Simulation summary

Q: What does PET-OMAD-S (machine-learned potential) give for Hf3Ga (Pm-3n)?
A: The enthalpy of formation is -0.21 eV atom⁻¹.

Q: What does r²SCAN give for ordered PtIn₀.₂Al₀.₈ (P4/mmm)?
A: The volume is 15.1 Å3/atom.

Q: What does r²SCAN give for Ca2SeF2 (I4/mmm)?
A: The mean clamped-ion dielectric constant is 3.952, the long-wavelength index of refraction (isotropic average) is 1.988 and the Δn (n_e − n_o) is -0.224.

Q: What does SevenNet-0 (machine-learned potential) give for In₅AlP₆ (R3)?
A: The volume is 25.3 Å3/atom.

Task: estimate the LDA result for CuGaSeTe (I2₁2₁2₁) (+2.4% biaxial strain in the (100) plane).
Answer: total energy per atom referenced to zero strain 6.670 meV per atom and mean in-plane stress σ_∥ (positive = tensile) 1.836 GPa

Q: What does GGA-PBEsol give for potassium sulfhydrate (P2₁/m) (remark: without LO-TO splitting)?
A: The ω_max(Γ) is 2551 cm^-1.

Task: estimate the LDA result for Ta2NbIrNi2 (I4mm).
Answer: average DOS within approximately ±0.4 eV of the Fermi level 0.889 states/eV per atom

Task: estimate the r²SCAN result for Cd2Si2AsP3 (C2).
Answer: enthalpy of formation -0.27 eV atom⁻¹

Task: estimate the M06-2X result for Ca₂TiGeO₆ (Fm-3m).
Answer: calculated smallest valence-to-conduction band gap at the same k-point 8.140 eV

Q: What does r²SCAN give for GeSi₂C₃ (P3m1)?
A: The volume is 10.9 Å3/atom.

Q: What does GGA-PBEsol give for MgCdZnTe3 (Imm2)?
A: The enthalpy of formation is -0.52 eV atom⁻¹.

Q: What does rMS-RPBEl give for CsTlSe (C2/m) (remark: doubtful)?
A: The hole effective mass m_h* harmonically averaged over directions is 2.237 m₀.

Q: What does PBEsol+DMFT give for Nb₄ZnGaC₂ (P-6m2)?
A: The maximum PM-phase persistent d-shell moment is 0.085 μ_B, the largest instantaneous d-shell magnetic moment is 1.706 μ_B and the quasiparticle mass enhancement is 1.081.

Task: estimate the r2SCAN+D4 result for TeP₂O₆F₂ (P-3).
Answer: hole effective mass m_h* harmonically averaged over directions 2.845 m₀

Q: What does r²SCAN give for ordered LiIn₀.₅Al₀.₅Se₁.₅S₀.₅ (Cm)?
A: The enthalpy of formation is -1.19 eV atom⁻¹.

Task: estimate the PET-OMat-S (machine-learned potential) result for AgCu₂PS₄ (Pmn2₁) (-1.6% biaxial strain in the (001) plane).
Answer: total energy per atom referenced to zero strain 3.967 meV per atom and mean in-plane stress σ_∥ (positive = tensile) -2.126 GPa